Simulation summary

Compound	Space group	Case	Functional	Remark	Result
wurtzite cadmium telluride	P6_3mc	+3.6% shear deformation between [11-20] and [1-100]	Stillinger-Weber (force field)	-	elastic strain energy 2.156 meV/atom; shear stress σ_s 0.559 GPa
D019 Co3W	P6_3/mmc	(10-10) biaxial strain, ε_∥ = +1.6%, ε_⊥ = 0	HSE06	doubtful	elastic strain energy 3.585 meV/atom; average in-plane stress (tensile positive) 0.583 GPa
Sr2AlNbO6	Fm-3m	+0.75% biaxial strain in the (111) plane	r²SCAN+rVV10	-	elastic strain energy 1.652 meV/atom; average in-plane stress (tensile positive) 2.980 GPa
Hg2Cs2Te3	C2/m	+4.5% shear deformation between [100] and [010]	PET-OMat-S (machine-learned potential)	-	elastic strain energy 1.709 meV/atom; shear stress σ_s 0.268 GPa